{"compound": "trigonal AuGeHSr", "space_group": "#156", "method": "isotropic Eliashberg theory in PBEsol", "superconducting critical temperature Tc from the isotropic Eliashberg equations [K]": 0.2}
{"compound": "tetragonal BGa₂LaRu₂", "space_group": "#123", "method": "isotropic Eliashberg theory in PBEsol", "superconducting critical temperature Tc from the isotropic Eliashberg equations [K]": 0.0}
{"compound": "cubic RhSbSc", "space_group": "#216", "method": "isotropic Eliashberg theory in PBEsol", "superconducting critical temperature Tc from the isotropic Eliashberg equations [K]": 0.5}
{"compound": "orthorhombic Al₃Ti₂", "space_group": "#43", "method": "isotropic Eliashberg theory in PBEsol", "superconducting critical temperature Tc from the isotropic Eliashberg equations [K]": 0.0}
{"compound": "tetragonal AgBiIn₄Na", "space_group": "#123", "method": "isotropic Eliashberg theory in PBEsol", "superconducting critical temperature Tc from the isotropic Eliashberg equations [K]": 3.3}
{"compound": "orthorhombic CdNb₂", "space_group": "#69", "method": "isotropic Eliashberg theory in PBEsol", "superconducting critical temperature Tc from the isotropic Eliashberg equations [K]": 3.8}
{"compound": "hexagonal antiperovskite Ba₃NNa", "method": "isotropic Eliashberg theory in r2SCAN", "superconducting critical temperature Tc from the isotropic Eliashberg equations [K]": 0.0}
{"compound": "orthorhombic AlCdZr₃", "space_group": "#65", "method": "isotropic Eliashberg theory in r2SCAN", "superconducting critical temperature Tc from the isotropic Eliashberg equations [K]": 4.4}
{"compound": "CaAu2", "space_group": "I4/mmm", "method": "isotropic Eliashberg theory in PBEsol", "superconducting critical temperature Tc from the isotropic Eliashberg equations [K]": 0.0}
{"compound": "cubic Au₄SrTl", "space_group": "#216", "method": "isotropic Eliashberg theory in PBEsol", "superconducting critical temperature Tc from the isotropic Eliashberg equations [K]": 3.8}
{"compound": "trigonal H₂Lu₂N", "space_group": "#164", "method": "isotropic Eliashberg theory in PBEsol", "superconducting critical temperature Tc from the isotropic Eliashberg equations [K]": 0.0}
{"compound": "cubic BiIrY", "space_group": "#216", "method": "isotropic Eliashberg theory in PBEsol", "superconducting critical temperature Tc from the isotropic Eliashberg equations [K]": 1.0}